Simulation summary

Within r²SCAN+rVV10, IrY2Se5 [P-1] (NSP calculation) is found to have a formation energy from the elements of -1.3 eV per atom.
Within r²SCAN+U, Ni2Cu2O5 [C2/m] is found to have a maximum magnetic moment on an individual atom of 1.48 Bohr magnetons, a J_s of 0.00 T and an unsigned degree of spin polarisation at E_F of 0.00 %.
Within hybrid DFT (HSE06), ScFr3F6 [Fm-3m] is found to have a calculated E_g of 7.5 eV.
a TcNb2(112) slab [I4/mmm] was studied in DFT (r2SCAN), where its surface energy equals 2.9 J/m2.
Co5SiB2 [I4/mcm] was studied in DFT (r2SCAN), where its volumetric mass density equals 7.74 g/cc, its decomposition energy ΔE_d (compound minus competing phases) equals 17 meV atom⁻¹, its cohesive energy per atom equals 5.34 eV per atom and its DOS at E_F equals 0.35 per eV per atom.
Within DFT (r2SCAN), 1T-Sc2CCl2 [P-3m1] is found to have a formation energy from the elements of -1.8 eV per atom.
Cs3Er2Br3Cl6 [P-3m1] was studied in r²SCAN+rVV10 (remark: 4f moments left out), where its net spin moment equals 0.0 μB per atom.
Within DFT (r2SCAN), Ag3ZrSi [Cmcm] is found to have a V/N of 18 Å³/atom.
antiperovskite SnBa3O [Pm-3m] was studied in HSE06 with spin-orbit coupling, where its decrease in the HSE06 bandgap on including SOC equals 0.00 eV.
Within DFT (r2SCAN), a PtGeF6(311) slab [Fm-3m] (remark: perhaps lowered by a distortion) is found to have a surface energy of 0.2 J/m2.
Within PET-MAD, harmonic, on a structure that the potential relaxed and DFT didn't, Zr2GeO2 [Pmma] is found to have a MLIP-predicted lowest ω_opt(Γ) (< 0 if imaginary) of -54 1/cm, a MLIP highest zone-center phonon frequency without the non-analytical correction of 676 1/cm, a lowest vibrational wavenumber among modes that double the unit cell (machine-learned force field, negative when imaginary) of -54 1/cm, a largest imaginary phonon frequency from a machine-learning potential (given as negative, 0 if none) of -54 1/cm and a highest phonon frequency from a machine-learned interatomic potential of 807 1/cm.
Within DFT (r2SCAN), SnCa4O5 [P2_1/m] is found to have a net spin moment of 0.0 μB per atom.
Au3Ni2Y [C222_1] was studied in DFT (r2SCAN), where its net spin moment equals 0.0 μB per atom.
Within r²SCAN+rVV10, CrGaGeS5 [P1] (remark: the magnetic order is undecided) is found to have a net spin moment of 0.4 μB per atom.
Ir2CoS5 [P6_3/mmc] was studied in r²SCAN+rVV10, where its volumetric mass density equals 7.71 g/cc, its decomposition energy ΔE_d (compound minus competing phases) equals 124 meV atom⁻¹, its cohesive energy per atom equals 4.86 eV per atom and its DOS at E_F equals 0.41 per eV per atom.
The (112) surface of CrCoNiCuH4 [I-4m2] was studied in DFT (r2SCAN), where its surface energy equals 0.8 J/m2.
Within DFT (r2SCAN), a LiSi2N3(0001) slab [P6_1] (remark: may be polar) is found to have a surface energy of 2.8 J/m2.
MnSb2Se5 [P-1] was studied in r²SCAN+rVV10 (remark: the magnetic order is undecided), where its maximum magnetic moment on an individual atom equals 3.24 Bohr magnetons, its J_s equals 0.17 T, its unsigned degree of spin polarisation at E_F equals 94 % and its energy change from FM to the most stable non-FM ordering equals 0.0 meV per magnetic atom.
Ni3Sc5CaP3S3 [Cmc2_1] was studied in DFT (r2SCAN), where its volumetric mass density equals 4.21 g/cc, its decomposition energy ΔE_d (compound minus competing phases) equals 45 meV atom⁻¹, its cohesive energy per atom equals 5.29 eV per atom and its DOS at E_F equals 0.37 per eV per atom.
Mo2NiO7 [C2] was studied in r²SCAN+U+rVV10, where its net spin moment equals 0.0 μB per atom.
PtNi2O4 [Pbam] was studied in r²SCAN+U, where its net spin moment equals 0.0 μB per atom.
ZrRh4In3 [I4/mmm] was studied in DFT (r2SCAN), where its V/N equals 17 Å³/atom.
Within DFT (r2SCAN), Co3C [Pnma] is found to have a shear modulus of elasticity of 70 GPa and an E of 192 GPa.
IrBi2O7 [C2/m] was studied in r²SCAN+rVV10, where its formation energy from the elements equals -1.0 eV per atom.
Within DFT (r2SCAN), LaYTiO5 [P4/mmm] is found to have a V/N of 16 Å³/atom.
Within DFT (r2SCAN), Ga2Mn2C [P6_3/mmc] is found to have an incompressibility of 118 GPa.
BaV2S5 [Pmmn] was studied in r²SCAN+rVV10, where its maximum magnetic moment on an individual atom equals 0.92 Bohr magnetons, its J_s equals 0.00 T and its energy change from FM to the most stable non-FM ordering equals -31 meV per magnetic atom.
Al4Ni3Tc7V7B14 [Amm2] was studied in DFT (r2SCAN), where its formation energy from the elements equals -0.7 eV per atom.
Within r²SCAN+U, SrMnGeO5 [Pbam] is found to have a maximum magnetic moment on an individual atom of 2.60 Bohr magnetons, a J_s of 0.00 T and an energy change from FM to the most stable non-FM ordering of -17 meV per magnetic atom.
ordered Sr0.5Ca0.5S [I4_1/amd] was studied in hybrid DFT (HSE06), where its calculated E_g equals 3.5 eV.
CuCoAsO5 [P-1] was studied in r²SCAN+U+rVV10, where its formation energy from the elements equals -1.2 eV per atom.
a TiPd2O6(10-1) slab [P2/m] was studied in DFT (r2SCAN), where its surface energy equals 1.1 J/m2.